Fe2Ga2S5 (space group P-3m1), sheet, 2L by HSE06 hybrid DFT (remark: not the ground state) -> max. atomic spin moment ms 3.626 μB
Sr2Pt3GaSi4 (space group C222), Al substitutional on Si (site 1 of 3), on 1 of 12 sublattice sites by DFT (PBEsol) -> substitutional energy -0.1 eV